Formula  Space group  Case  Functional  Cubic anharmonic force as a percentage of the harmonic force at classical thermal displacements  Percentage contribution of four-phonon processes to the scattering of heat-carrying phonons  100 × κC/(κP + κC)
CuRhGeS4  Imma, orthorhombic  for T = 600 K  r²SCAN  21  12  5